CaZnGeO<sub>4</sub> [Cmcm, #63] / r²SCAN / formation enthalpy: -2.24 eV/atom
tetragonal PrPd2O4 [I41/a] / r²SCAN / formation enthalpy: -1.73 eV/atom
barium ytterbium niobate [Fm-3m, #225] / r²SCAN / formation enthalpy: -3.30 eV/atom
lithium nitride hydride [I4<sub>1</sub>/a, #88] / r²SCAN / formation enthalpy: -0.46 eV/atom
Mn2TiS6 [P-3m1] / r2SCAN+rVV10 / formation enthalpy: -1.04 eV/atom
Sr<sub>2</sub>Zn<sub>2</sub>P<sub>3</sub> [C2/m, #12] / r²SCAN / formation enthalpy: -0.95 eV/atom
scacchite (MnCl2) [R-3m] / r2SCAN+U+rVV10 / formation enthalpy: -1.64 eV/atom; vs measured: formation enthalpy -481.3 kJ/mol (hexagonal)
double perovskite NaLa<sub>2</sub>RuO<sub>6</sub> / r²SCAN / formation enthalpy: -2.65 eV/atom
SI2O6 [C2/c] / r2SCAN+rVV10 / formation enthalpy: -0.72 eV/atom
Sm<sub>2</sub>Co(SO<sub>4</sub>)<sub>2</sub>(TeO<sub>3</sub>)<sub>2</sub> [P-1, #2] / r2SCAN+U / formation enthalpy: -2.13 eV/atom
Ti<sub>4</sub>SnO<sub>10</sub> [P-1, #2] / r²SCAN / formation enthalpy: -3.00 eV/atom
Ba<sub>4</sub>InNbO<sub>8</sub> [Cmmm, #65] / r²SCAN / formation enthalpy: -2.90 eV/atom
Cu3(SeO3)2Cl2 [C2/m] / r2SCAN+rVV10 / formation enthalpy: -0.82 eV/atom
BiS2 [C2/m] / r2SCAN+rVV10 / formation enthalpy: -0.33 eV/atom
Ba<sub>2</sub>BiInSe<sub>5</sub> [Cmc2<sub>1</sub>, #36] / r2SCAN+rVV10 / formation enthalpy: -1.45 eV/atom
AgB<sub>4</sub>O<sub>6</sub>F [C2, #5] / r2SCAN+rVV10 / formation enthalpy: -2.36 eV/atom